Formula & System & Theory & Remark & Result \\
\hline
Ru(PhEt)(chd) adsorbed on Ru(10-15) precovered with 5.9 NH per nm² & 1.69 nm² cell, PhEt: ethylbenzene, chd: 1,3-cyclohexadiene & RPBE//rev-vdW-DF2 & the same calculation in rev-vdW-DF2 missed its lab check on clean surfaces; a bond is so stretched that an adsorbate may be little more than its pieces; the layer rearranges into a higher form than its reference, and a lower one may exist; an adsorbate's ring lies on the surface, and has nearly left its metal; it may split as it lands; the search may have missed a lower arrangement of the layer & E_ads (negative if bound) 0.67 eV \\
IrCl(CO)3 on the (111) surface of iridium precovered with 7.8 silicon atoms per nm² & slab cell with a surface area of 1.03 nm² & RPBE//rev-vdW-DF2 & the same calculation in rev-vdW-DF2 missed its lab check on clean surfaces; a bond is so stretched that an adsorbate may be little more than its pieces; it may split as it lands & E_ads (negative if bound) -0.91 eV; change in adsorbate binding energy from the clean surface (positive = weakened, negative = strengthened) 0.64 eV \\
MoCl4 adsorbed on Mo(321) precovered with 7.2 CH3 per nm² & 1.11 nm² cell & RPBE//rev-vdW-DF2 & the same calculation in rev-vdW-DF2 missed its lab check on clean surfaces; the layer rearranges into a higher form than its reference, and a lower one may exist; an adsorbed state may be short-lived; the search may have missed a lower arrangement of the layer & E_ads (negative if bound) -0.17 eV \\
BH2OC(CF3)(CHC(CF3)(O)) adsorbate on Rh(100) & - & RPBE//rev-vdW-DF2 & the same calculation in rev-vdW-DF2 missed its lab check; a lower, chelated state may have been missed; some starts fell apart, so it may be short-lived & E_ads (negative if bound) -0.38 eV; formation energy, gas references BH3, H2O, CH4, HF and H2 9.66 eV \\